First-principles data

At the r2SCAN+rVV10 level, a free-standing HfO2 slab (parent phase: monoclinic P21/c, orientation: (-101), cation layers: 8) (35 Å² surface cell, 2 H2O added to each of the top and bottom faces) (remark: not checked against measurements) shows a change from the bulk in the spacing between cation layers 1 and 2 (counted from the surface, mean of both faces) of -4.0 %, a change from the bulk in the spacing between cation layers 2 and 3 (counted from the surface, mean of both faces) of 1.9 %, a change from the bulk in the spacing between cation layers 3 and 4 (counted from the surface, mean of both faces) of 0.2 % and a change from the bulk in the spacing between cation layers 4 and 5 (counted from the surface, mean of both faces) of 0.0 %.

At the r2SCAN+rVV10 level, a vacuum-separated Hf0.5Zr0.5O2 (011) slab containing 8 cation planes and constructed from the non-centrosymmetric orthorhombic structure (space group Pca2_1) (polar axis c, Hf and Zr in alternate planes, at +3% biaxial strain, with 1 × (OH⁻ added on the positive face and H⁺ added on the negative face) per 40 Å² cell) (remark: not checked against measurements) shows a change from the bulk in the spacing between cation layers 1 and 2 (counted from the polarization's positive face) of -23.8 %, a change from the bulk in the spacing between cation layers 2 and 3 (counted from the polarization's positive face) of 11.6 %, a change from the bulk in the spacing between cation layers 3 and 4 (counted from the polarization's positive face) of -4.2 %, a change from the bulk in the spacing between cation layers 4 and 5 (counted from the polarization's positive face) of 4.1 %, a change from the bulk in the spacing between cation layers 5 and 6 (counted from the polarization's positive face) of -4.3 % and a change from the bulk in the spacing between cation layers 6 and 7 (counted from the polarization's positive face) of 6.9 %.

At the r2SCAN+rVV10 level, a Pbcn ZrO2 (010) slab in vacuum (5 cation layers) (clean slab, indexed to a 5.0 × 5.6 × 5.2 Å bulk cell) (remark: this method missed its lab check; the Pbcn crystal isn't quite a minimum; it may have no barrier to the lower form; only metastable) shows a change from the bulk in the spacing between cation layers 1 and 2 (counted from the face with the higher vacuum level) of 0.9 %, a change from the bulk in the spacing between cation layers 2 and 3 (counted from the face with the higher vacuum level) of 0.5 %, a change from the bulk in the spacing between cation layers 3 and 4 (counted from the face with the higher vacuum level) of 0.5 % and a change from the bulk in the spacing between cation layers 4 and 5 (counted from the face with the higher vacuum level) of 0.9 %.